First-principles data

According to optB86b-vdW, one layer of GaS placed on one layer of In2Se3 in its polar α phase (√3×√3 polar layer rotated 30° and strained to the 2×2 GaS lattice, with its polarization and tetrahedrally coordinated side toward the overlayer) (remark: not checked against measurements; sensitive to the choice of valence shells) has an interlayer binding energy of 15.24 meV/Å² and an interlayer spacing between the facing atomic planes of 3.380 Å.

According to ωB97M-V//ωB97X-D3(BJ), the gas-phase protolysis Al(C2H5)3 + HBr → Al(C2H5)2Br + C2H6 has a Eckart tunneling factor at the highest transition state (100 °C) of 1, a Eckart tunneling factor at the highest transition state (200 °C) of 1, a Eckart tunneling factor at the highest transition state (300 °C) of 1 and a Eckart tunneling factor at the highest transition state (400 °C) of 1.